Calculated properties

We ran HSE06 on a pair made of a lithium dopant on a zinc site and the oxygen vacancy in ZnO (charge 0, spin 1/2, about Cs symmetry, nucleus: Zn with 3 O at 1.93 to 1.94 Å, 3.27 Å from the atom with the most spin) (remark: this charge is never the stable one; the isotropic part lacks core polarization) and found that its isotropic ⁶⁷Zn hyperfine coupling a is 88.7 MHz and its axial ⁶⁷Zn hyperfine coupling b (A∥ = a + 2b) is 6.29 MHz. We ran r2SCAN on Pt migration by the vacancy mechanism in OsAl [Pm-3m] (on Al's site, paired with a vacancy of Al) (remark: not checked against measurements; a lower, disordered structure isn't counted; in the lowest pair an atom of Os has filled the Al vacancy and left its own site empty) and found that its solute-vacancy binding energy (positive if they attract) is 0.66 eV. We ran r2SCAN on interstitial O in amorphous In-Ga-Zn-O with an In:Ga:Zn atomic ratio of 3:2:1 (charge -2, as an oxide ion, with O bonded to Ga at 1.84 Å, Zn at 2.00 Å, Zn at 2.19 Å, In at 2.20 Å) (remark: a learned potential made the glass; a lower form exists) and found that its highest harmonic wavenumber of the defect's atoms, with the host held is 617 cm-1 and its Bader charge of that O is -1.31 e. We ran RPBE + harmonic transition-state theory on rescaled r²SCAN geometries and vibrations on diffusion of interstitial carbon in NbN [P$\bar{6}$m2] (C on the N site with that N atom displaced, fastest direction, in the (001) plane, 1 bar each of CH$_4$ and H$_2$, dilute limit, no compound formation) (remark: not checked against measurements) and found that its log10 of the permeability in atoms/(m s) (100 °C) is -79.2, its log10 of the permeability in atoms/(m s) (400 °C) is -31.4 and its log10 of the permeability in atoms/(m s) (800 °C) is -9.0. We ran r²SCAN-D4//ωB97X-D3(BJ) on the gas-phase ligand exchange GaH(C2H5)2 + AlH3 → GaH2(C2H5) + AlH2(C2H5) (remark: not checked against measurements) and found that its reaction enthalpy at 298 K is -10.0 kJ/mol. We ran PBEsol on r²SCAN+rVV10 geometries on a polar orthorhombic Hf$_{0.5}$Zr$_{0.5}$O$_2$(111) thin film (space group Pca2_1) with rhodium (111) top and bottom electrodes shorted together (6 cation planes thick, ordered alloy, fcc Rh strained to fit the film, abrupt single-domain model, polarization counted from cubic fluorite, with 1/2 O added for each outermost cation at its top interface, polarized toward the top interface) (remark: not checked against measurements; includes any change in the interface's reconstruction) and found that its energy change from the stoichiometric interface (relative to O2 at 0 K, uncorrected) is -2.32 eV per O added. When the loss of one H atom from adsorbed H$_2$O$_2$ to the Mo(110) surface, leaving OOH* and H*, at a chlorine precoverage of 8.9 atoms per nm² (periodic surface cell of 1.12 square nanometres) is calculated with r²SCAN+rVV10//rev-vdW-DF2 (remark: the same calculation in rev-vdW-DF2 missed its lab check on clean surfaces' barriers; only an estimate, as no saddle converged; a reactant or product has no intact minimum), the energy of the transition state relative to the gas-phase reactant is 0.66 eV. When an oxygen interstitial in cubic Y$_2$O$_3$ (total spin moment of 0 μB in the +2 charge state and 1 μB in the +1 charge state) is calculated with HISS (remark: such values missed their lab check), the vertical emission energy if radiative (electron capture at charge +2) is 0.50 eV. When diffusion of interstitial boron in MoP [P$\bar{6}$m2] (fastest direction: [001], at 1 bar B$_2$H$_6$ and 1 bar H$_2$, dilute limit, compound formation neglected) is calculated with r²SCAN+rVV10 + harmonic transition-state theory on rescaled r²SCAN geometries and vibrations (remark: not checked against measurements), the log10 of the permeability in atoms/(m s) (100 °C) is -14.5, the log10 of the permeability in atoms/(m s) (400 °C) is 4.3 and the log10 of the permeability in atoms/(m s) (800 °C) is 13.1. When layered hexagonal phase of ZnO with gallium on 12.5% of the cation sites and a compensating cation-vacancy concentration of 6.25% of those sites, constrained to stay flat (fully relaxed, single Zn$_{39}$Ga$_6$O$_{48}$ SQS) is calculated with HSE06 on r²SCAN+rVV10 geometries (remark: not checked against measurements), the highest filled level relative to the wurtzite phase's (aligned at the anions) is -0.25 eV and the lowest empty level relative to the wurtzite phase's (aligned at the anions) is 0.03 eV. When the reaction Si-H + HCl → Si-Cl + H2 of one molecule with one Si-H bond in a-SiCN:H (21 at.% H, Si$_{46}$N$_{32}$C$_{26}$H$_{28}$) (lowest among the bonds of this kind examined) is calculated with PBE0-D3(BJ) on r²SCAN+rVV10 geometries (remark: barely checked against measurements; the glass is a bond-switching model; this glass's gap and easiest reactions may be those of defects; probably about 0.2 eV too low, to judge by coupled cluster on molecules), the transition-state energy (relative to the free gas and the empty glass) is 0.79 eV. We ran binary-encounter-Bethe (BEB) theory on G0W0 levels//ωB97X-D3(BJ) on gaseous Al(OH)(Me-amd)2 (name: bis(N,N'-dimethylacetamidinato)(hydroxo)aluminium) (remark: not checked against measurements) and found that its total electron-impact ionization cross section at 8 eV is 0.0748 Å², its total electron-impact ionization cross section at 10 eV is 0.847 Å², its total electron-impact ionization cross section at 12 eV is 2.32 Å², its total electron-impact ionization cross section at 15 eV is 5.76 Å², its total electron-impact ionization cross section at 20 eV is 13.7 Å² and its total electron-impact ionization cross section at 30 eV is 25.3 Å². We ran harmonic transition-state theory on RPBE//rev-vdW-DF2 on CCO* → C2* + O* on Rh(211) already carrying 3.7 × 10¹⁴ CHC/cm² (periodic surface cell of 1.07 square nanometres) (remark: the barrier may be too high, as the path starts above the reactants' lowest state; the layer rearranges into a higher form than its reference, and a lower one may exist) and found that its log10 of the forward rate constant in s⁻¹ (200 °C) is -18.3, its log10 of the forward rate constant in s⁻¹ (300 °C) is -13.0, its log10 of the forward rate constant in s⁻¹ (400 °C) is -9.3 and its log10 of the backward rate constant in s⁻¹ (300 °C, per site at unit coverages) is 0.3. When aqueous Si-Si bond cleavage of Si(OH)$_2$-Si by water with H$_3$PO$_4$ assisting, ten-atom silicon cage capped with H, edge site, as on the (100) face (cluster model) (3 additional explicit H₂O, etchant at 1 mol L⁻¹, alternative pathway (associative) rather than the lowest found) is calculated with LC-ωPBE-D3(BJ)/SMD//B3LYP-D4 (remark: this method missed its lab check), the Gibbs energy barrier at 25 °C (largest rise from the reactants or any minimum reached first) is 100.0 kJ/mol. We ran r2SCAN on (Sr, Si)-codoped w-GaN with Sr on 25% and Si on 25% of cation sites (fully relaxed, single Ga$_{24}$Sr$_{12}$Si$_{12}$N$_{48}$ SQS) (remark: not checked against measurements; functionals disagree widely) and found that its electromechanical coupling kt² is 0.7 %. When a Zn atom (bonded to 4 O; 2.40 Å from the defect) at interstitial H (charge +1; as a hydroxyl; nearest metals Ga at 2.3 Å, Zn at 2.4 Å, Zn at 2.4 Å, Ga at 2.7 Å and Ga at 3.0 Å) in amorphous In-Ga-Zn-O (In:Ga:Zn = 1:4:1) is calculated with r2SCAN (remark: not checked against measurements; a learned potential made the glass; without the cell's charged background, about 0.2 eV higher per unit of positive charge; with the core hole its sign may differ), the initial-state Zn 1s binding-energy shift (relative to its element's mean in the defect-free film) is 0.03 eV and the initial-state Zn 1s binding-energy shift (relative to the same atom without the defect) is -0.20 eV.